## monoclinic ZrHfSe₃S₃ in Pm, P replacing S (P_S) (site 3 of 3), 1 in 12
MACE-MPA-0+D3(BJ) (machine-learned potential) results
substitution energy: 1.77 eV

## rhombohedral AlScMgO₄ in R3m, Ge replacing Al (Ge_Al), under +0.5% of biaxial strain in the (0001) plane (on the ordered crystal's own axes), 1 in 4
PBE results
substitution energy: 5.40 eV

## monoclinic Al₃InPAs₃ in Cm, Cd replacing In (Cd_In), 1 in 4
LDA results
remark: doubtful: it includes the strain energy of another functional's geometry
substitution energy: 1.04 eV

## orthorhombic NiCo₂Ti₃Si₃ in Amm2, Hf replacing Ti (Hf_Ti) (15-fold site), 1 in 12
PET-OMAD-S (machine-learned potential) results
substitution energy: 0.11 eV

## WMoN2 in Pmc21, Sb substituting for Mo, 1 in 8
PBEsol results
substitution energy: 5.18 eV

## KBa2AsBr2 in Amm2, Lu substituting for Ba, 1 in 8
PBEsol results
remark: doubtful: it includes the strain energy of another functional's geometry
substitution energy: 1.35 eV

## monoclinic ordered Ga₀.₂₅Al₀.₇₅N in Pm, Sc replacing Al (Sc_Al) (site 2 of 6), 1 in 12
PET-OMAD-S (machine-learned potential) results
substitution energy: 0.00 eV

## fluorite-type In₂Pt, Ir replacing Pt (Ir_Pt), 1 in 8
PET-OMAD-S (machine-learned potential) results
substitution energy: 0.99 eV

## ScInN2 in P4/mmm, Si substituting for In, 1 in 8
PET-OMat-S (machine-learned potential) results
substitution energy: -1.15 eV

## triclinic Al₂In₃As₄Sb in P1, Ge replacing In (Ge_In) (site 1 of 3), 1 in 9
LAK results
remark: doubtful: it includes the strain energy of another functional's geometry
substitution energy: 1.64 eV

## hexagonal ZrAl in P6̄m2, W replacing Zr (W_Zr), 1 in 18
r2SCAN+rVV10 results
remark: doubtful: it includes the strain energy of another functional's geometry
substitution energy: 0.64 eV

## hexagonal MnB₂ in P6/mmm, Mo replacing Mn (Mo_Mn), 1 in 8
r2SCAN results
remark: doubtful: it includes the strain energy of another functional's geometry
substitution energy: 0.45 eV

## monoclinic SnTaS₃Se in Pm, Ga replacing Sn (Ga_Sn), 1 in 4
vdW-DF-C09 results
remark: doubtful: it includes the strain energy of another functional's geometry
substitution energy: -0.17 eV

## trigonal ordered MoS₀.₇₅Se₁.₂₅ in P3m1, vanadium replacing Mo (site 2 of 4), 1 in 12
MACE-MPA-0+D3(BJ) (machine-learned potential) results
substitution energy: 0.16 eV

## tetragonal NiCo₂RuSi₈ in P4/mmm, Cu replacing Co (Cu_Co), 1 in 4
LDA results
remark: doubtful: it includes the strain energy of another functional's geometry
substitution energy: 1.66 eV

## GeSi3O8 in C2, Ga substituting for Si (site 1 of 2), 1 in 12
r2SCAN+D3(BJ) results
remark: doubtful: it includes the strain energy of another functional's geometry
substitution energy: 6.26 eV

## monoclinic InSc₄YN₆ in Cm, Sn replacing Sc (Sn_Sc) (site 3 of 4), 1 in 8
PBEsol results
substitution energy: 5.07 eV

## tetragonal PdPtSi₂ in P4mm, Al replacing Si (Al_Si) (next to 4 Pd and 2 Pt), 1 in 16
MACE-MPA-0 (machine-learned potential) results
substitution energy: -0.63 eV

## NbWS2Se2 in P-6m2, Ta substituting for Nb, 1 in 4
PET-OMat-S (machine-learned potential) results
remark: doubtful: it includes the strain energy of another functional's geometry
substitution energy: 0.05 eV

## rhombohedral MgCNi₃ in R3̄m, N replacing C (N_C), 1 in 7
r2SCAN results
substitution energy: -0.43 eV

## cubic Zn₂Pt in Fm3̄m, Ni replacing Pt (Ni_Pt), 1 in 8
SevenNet-0 (machine-learned potential) results
substitution energy: 0.80 eV

## tetragonal Pb₂Pd in I4/mcm, Pt replacing Pd (Pt_Pd), 1 in 8
SevenNet-0 (machine-learned potential) results
substitution energy: 0.24 eV

## cinnabar HgTe, Zn replacing Hg (Zn_Hg), 1 in 12
PET-OMAD-S (machine-learned potential) results
substitution energy: -0.26 eV

## trigonal Sn₂S₂SeTe in P3m1, Sb replacing Te (Sb_Te), under +1% of biaxial strain in the (0001) plane (on the ordered crystal's own axes), 1 in 4
PBE+D3(BJ) results
substitution energy: 0.57 eV